GaAlS3 (space group C2/m), (001) surface, 13.8 Å film
functional: PET-OMat-S+D3(BJ) (machine-learned potential)
surface energy σ: 0.9 J/m^2

titanium (Ti), (0001)-oriented film, slab thickness of about 9 Å
functional: r²SCAN
N(E) within ~0.2 eV of EF: 1.603 states/eV per atom

Ti4CN (space group I-4m2)
functional: MACE-MPA-0 (machine-learned potential)
volume per atom: 13 A^3/atom

Au3Bi (space group Pmmn)
functional: MS2
N(E) within ~0.2 eV of EF: 0.439 states/eV per atom